DFT results

1. Sr4RhTaO8 (Cmmm): r²SCAN electrons per atom (filled shells, Rh 4d) 7.2, band centre from the valence band top (filled shells, Rh 4d) -2.47 eV, electrons per atom (filled shells, Ta 5d) 2.5, band centre from the valence band top (filled shells, Ta 5d) -5.25 eV, electrons per atom (filled shells, O 2p) 5.1, band centre from the valence band top (filled shells, O 2p) -3.45 eV
2. D023 Cu$_{3}$Zn: r²SCAN mean Bader charge (Cu) -0.08 e, mean Bader charge (Zn) 0.24 e
3. MgCrAs2O7 (P21/c): r2SCAN+U field gradient Vzz (Mg) 0.93 ×10²¹ V/m², field gradient's asymmetry (Mg) 0.23, quadrupole coupling size (Mg) 4.48 MHz, highest NQR line (Mg) 1.33 MHz, field gradient Vzz (Cr) -3.23 ×10²¹ V/m², field gradient's asymmetry (Cr) 0.73
4. Ca$_{2}$Au$_{3}$P (calcium gold phosphide) (Pmm2): r²SCAN nearest neighbours (Au–P) 2.40 Å, nearest neighbours (Au–Au) 2.70 Å, nearest neighbours (Ca–Au) 3.08 Å, nearest neighbours (Ca–P) 3.14 Å
5. Pd$_{5}$InSe (palladium indium selenide) (P4/mmm): r²SCAN absorption of a small sphere in water (400 to 700 nm) 18 μm²/μm³, absorption of a small sphere in water (700 to 1350 nm) 3.6 μm²/μm³
6. lanthanum tungsten nitride (LaWN$_{3}$) (C2/c): r²SCAN electron effective mass 2.40 m_e
7. Rb$_{2}$KTiCl$_{6}$ (rubidium potassium titanium chloride) (Immm): HSE calculated band gap 2.6 eV
8. RbBiBeS3 (P21/m): r2SCAN+rVV10 calculated band gap 2.2 eV
9. filled skutterudite BaFe$_{4}$Sb$_{12}$: r²SCAN states at the Fermi level per eV per atom of its element (Ba 5d) 0.25, states at the Fermi level per eV per atom of its element (Fe 3d) 0.78, states at the Fermi level per eV per atom of its element (Sb 5s) 0.019, states at the Fermi level per eV per atom of its element (Sb 5p) 0.14
10. ScRuRhSi (scandium ruthenium rhodium silicide) (F$\bar{4}$3m): r²SCAN mean Bader basin volume (Sc) 8.8 Å³, mean Bader basin volume (Ru) 17.3 Å³, mean Bader basin volume (Rh) 17.2 Å³, mean Bader basin volume (Si) 12.9 Å³
11. Ba4ZrN4 (P-1): r2SCAN with spin–orbit coupling valence spin splitting 0.00 meV, valence spin splitting coefficient α 0.00 eV Å, conduction spin splitting 0.00 meV, conduction spin splitting coefficient α 0.00 eV Å
12. barium arsenate chloride apatite: r²SCAN energy above hull 0.0 meV/atom, cohesive energy 5.15 eV/atom, density 5.02 g/cm³